1. added chlorine atom in amorphous TaC, results from individual cells averaged: r2SCAN (remark: not checked against measurements; an unconverged hop may be higher; leaves out a cell with no converged saddle; a learned potential made the glass) ZPE correction to the permeation activation energy, relative to gaseous Cl₂ 0.03 eV